| Formula | Space group | Functional | Surface energy σ [J/m^2] |
|---|---|---|---|
| (001) tetragonal bismuth oxybromide surface | P4/nmm, No. 129 | r2SCAN+rVV10 | 0.2 |